DFT results

1. BaGe2O5 in Cmce, (133) slab, top layer 2 O (out of Ba2O10), then Ba2O8 (out of Ba2O10) and 4 Ge: r2SCAN surface formation energy 0.92 J m⁻²
2. IrLaO3 in Pnma, (010) slab, top layer a half-occupied layer of Ir, then O: r2SCAN surface formation energy 1.65 J m⁻²
3. Bi3PtO7 in C2221, (010) surface, ending in half a plane of O over 2 Bi, half a plane of O and 4 O: r2SCAN surface formation energy 0.87 J m⁻²
4. UAu2Al in Pnma, (001) surface, ending in 2 Au over UAl: r2SCAN surface formation energy 1.23 J m⁻²